DFT results

Within hybrid DFT (HSE06), InSbSe₃ [P2₁/m, monoclinic] is found to have a theoretical VBM–CBM gap of 0.9 eV. Experiment gives InSbSe3 (α, orthorhombic) a band gap of 1.1 eV.
Within r2SCAN+rVV10, calcite-type CO₃Zn is found to have a theoretical VBM–CBM gap of 4.4 eV.